With DFT (r2SCAN), we obtain for F on O's site in a stack of amorphous SiO$_2$ between Mo(110) electrodes with 1.8 more O per nm² (3.2 Å from the electrode's outer plane at interface 1, in the amorphous SiO2, at a site bonded to 2 Mo + 1 Si, 8.9×10¹³ per cm²) (remark: one site in one model; the defect moves or rebonds away from this site; includes another atom's leaving its site) a number of Bader electrons that the electrode gains from the defect of -0.17, a length of the F atom's shortest bond, to Si of 1.61 Å and a Bader charge of the F atom of -0.89 e.
With hybrid DFT (HSE06), we obtain for O_i in a supercell of m-HfO$_2$(010) between TiN(001) electrode slabs with an added 3.7 O per nm² (interface 1, 1.7 Å from the electrode's surface plane, 9.4×10¹³ /cm²) (remark: one site in one model) a number of Bader electrons that the electrode gains from the defect of -1.06 and a Bader charge of the O atom of -1.23 e.
With DFT (r2SCAN), we obtain for Al on Hf's site in a stack of amorphous HfO2 between Ti3AlC(001) electrodes (2.9 Å from the electrode's outer plane at interface 1, at a site bonded to 1 Al + 5 O, 7.2×10¹³ per cm²) (remark: one site in one model) a number of Bader electrons that the electrode gains from the defect of -0.66, a length of the Al atom's shortest bond, to O of 1.74 Å and a Bader charge of the Al atom of 2.58 e.
Calculations on an O vacancy in a stack of amorphous Al2O3 between Mo(110) electrodes (3.3 Å from the electrode's outer plane at interface 2, in the amorphous Al2O3, at a site bonded to 3 Al, 8.9×10¹³ per cm²) with DFT (r2SCAN) (remark: one site in one model) yield a number of Bader electrons that the electrode gains from the defect of 0.91 and a shortest distance across the vacancy, Al-Al of 3.02 Å.
Calculations on one Al atom replacing Zr in the TiN(111)/o-Hf$_{0.5}$Zr$_{0.5}$O$_2$/TiN(111) structure with 5.6 added O per nm² (defect density 6.3×10¹³ cm⁻², site with O coordination number 6 in orthorhombic-phase Hf$_{0.5}$Zr$_{0.5}$O$_2$, 3.1 Å from the outer plane of the electrode at interface 2) with LAK (remark: one site in one model) yield a number of Bader electrons that the electrode gains from the defect of -0.39 and a Bader charge of the Al atom of 2.58 e.
With DFT (r2SCAN), we obtain for N replacing O in the TaN(001) / a-HfO$_2$ / TaN(001) stack (in amorphous HfO$_2$, 8.2 Å from the outermost electrode layer at interface 1, site with 3 Hf nearest neighbours, areal density 8.0×10¹³ cm⁻²) (remark: one site in one model) a number of Bader electrons that the electrode gains from the defect of -0.07, a Bader charge of the N atom of -1.64 e and a length of the N atom's shortest bond, to Hf of 1.97 Å.
With DFT (r2SCAN), we obtain for O_i in a TiN(001)/a-SiO$_2$/TiN(001) stack with 1.7 extra O atoms/nm² (interface 2, 1.8 Å from the electrode's surface plane, 8.6×10¹³ /cm²) (remark: one site in one model) a number of Bader electrons that the electrode gains from the defect of -1.29, a length of the O atom's shortest bond, to Si of 1.58 Å and a Bader charge of the O atom of -1.43 e.
Calculations on interstitial H in a stack of amorphous HfO2 and amorphous SiO2 between TiN(001) electrodes with 1.7 more O per nm² (1.0 Å from the electrode's outer plane at interface 1 (with the amorphous HfO2), 8.6×10¹³ per cm²) with DFT (r2SCAN) (remark: one site in one model) yield a number of Bader electrons that the electrode gains from the defect of 0.36, a length of the H atom's shortest bond, to N of 1.02 Å and a Bader charge of the H atom of 0.42 e.
With DFT (r2SCAN), we obtain for Ti substituting for Al in a stack of amorphous Al$_2$O$_3$ sandwiched between TiN(001) electrodes, with 5.2 nm⁻² of excess O (site coordinated to 1 N and 5 O, 2.2 Å from the electrode's surface plane at interface 1, 8.6×10¹³ cm⁻²) (remark: one site in one model) a number of Bader electrons that the electrode gains from the defect of 0.29, a length of the Ti atom's shortest bond, to O of 1.85 Å and a Bader charge of the Ti atom of 2.29 e.
Calculations on V_O in TaN(001)/a-Al$_2$O$_3$/TaN(001) with 4.8×10¹⁴ cm⁻² extra O (in amorphous Al$_2$O$_3$, 5.7 Å from the outermost electrode layer at interface 2, site with 3 Al nearest neighbours, areal density 8.0×10¹³ cm⁻²) with hybrid DFT (HSE06) (remark: one site in one model; unstable Bader basins) yield a number of Bader electrons that the electrode gains from the defect of 0.00.
Calculations on interstitial-type O defect in an electrode/dielectric/electrode stack of Ru(0001) and amorphous Al$_2$O$_3$ (interface 1, 1.4 Å from the electrode's surface plane, 10.5×10¹³ /cm²) with DFT (PBEsol) (remark: one site in one model) yield a number of Bader electrons that the electrode gains from the defect of -0.95 and a Bader charge of the O atom of -1.28 e.
Calculations on substitutional Mg on the Zr site in the TiN(001)/m-ZrO$_2$(010)/TiN(001) MIM stack, O-rich by 5.5 per nm² (in monoclinic ZrO$_2$, 3.2 Å from the outermost electrode layer at interface 1, site with 7 O nearest neighbours, areal density 9.2×10¹³ cm⁻²) with hybrid DFT (HSE06) (remark: one site in one model) yield a number of Bader electrons that the electrode gains from the defect of -0.90 and a Bader charge of the Mg atom of 1.76 e.
With hybrid DFT (HSE06), we obtain for V_O in Pt(111)/a-HfO$_2$/Pt(111) (in amorphous HfO$_2$, 3.7 Å from the outermost electrode layer at interface 2, site with 4 Hf nearest neighbours, areal density 9.9×10¹³ cm⁻²) (remark: one site in one model; includes another atom's leaving its site; run without spin) a number of Bader electrons that the electrode gains from the defect of 0.81 and a shortest distance across the vacancy, Hf-Hf of 3.86 Å.
With LAK, we obtain for an O vacancy in a stack of amorphous Ta2O5 between TiN(001) electrodes (2.1 Å from the electrode's outer plane at interface 2, at a site bonded to 2 Ta + 1 Ti, 8.6×10¹³ per cm²) (remark: one site in one model) a number of Bader electrons that the electrode gains from the defect of 0.39.
With hybrid DFT (HSE06), we obtain for interstitial H in a stack of orthorhombic Hf0.5Zr0.5O2 between W(001) electrodes with 6.0 more O per nm² (interface 2, 0.9 Å from the electrode's surface plane, 7.5×10¹³ /cm²) (remark: one site in one model) a number of Bader electrons that the electrode gains from the defect of -0.35 and a Bader charge of the H atom of -0.45 e.
Calculations on Si substituting for Hf in a W(110)/monoclinic HfO$_2$(010)/W(110) stack (site 2.8 Å from the electrode's outer plane (interface 1), 5 O neighbours, 9.4×10¹³ /cm²) with LAK (remark: one site in one model; includes another atom's leaving its site) yield a number of Bader electrons that the electrode gains from the defect of -0.70 and a Bader charge of the Si atom of 2.23 e.